Calculations on non-crystalline Si0.69Zr0.16Al0.15O1.925 with r²SCAN+rVV10 (remark: a learned potential made the glass) yield a Cahill-Watson-Pohl minimum thermal conductivity at T = 300 K of 1.0 W/mK, a κ_min (Cahill-Pohl, high-T limit) of 1.2 W/mK, a longitudinal sound velocity of 5.83 km s⁻¹ and a transverse sound velocity of 3.34 km s⁻¹.